crystal  symmetry  case  functional  net magnetic moment μ [Bohr magnetons per atom]
Ti2NiAl3  P63/mmc  (10-10) surface, 13.2 Å film  HSE12s  0.50